{"formula": "tetragonal KNb(CN)4", "sg": "#103", "xc": "r2SCAN meta-GGA", "D(E_F) [per eV per atom]": 0.21}
{"formula": "orthorhombic LiMn8Ge3", "sg": "#44", "xc": "r2SCAN meta-GGA", "D(E_F) [per eV per atom]": 0.41}
{"formula": "rhombohedral Na2Cu7S8", "sg": "#166", "xc": "r2SCAN meta-GGA", "D(E_F) [per eV per atom]": 0.412}
{"formula": "orthorhombic NaNb3O6", "sg": "#71", "xc": "r2SCAN meta-GGA", "D(E_F) [per eV per atom]": 0.104}
{"formula": "NiNbO4", "sg": "C2/m", "xc": "r2SCAN+U", "D(E_F) [per eV per atom]": 0.22}
{"formula": "tetragonal KNi2As2", "sg": "#139", "xc": "r2SCAN meta-GGA", "D(E_F) [per eV per atom]": 0.525}
{"formula": "tetragonal Mn4FeCo2", "sg": "#129", "xc": "r2SCAN meta-GGA", "D(E_F) [per eV per atom]": 0.33}